Computed values

Mg5Ag (P-62m)
functional: r2SCAN
ρλ figure of merit along the worst transport axis: 16.8 ×10⁻¹⁶ Ω m²